Simulation summary

Q: What does LDA give for delta-dinickel silicide ((100)-plane biaxial strain: -2.25%, cell clamped out of plane)?
A: The density of states within about 0.4 eV of the Fermi level is 0.376 states/eV per atom.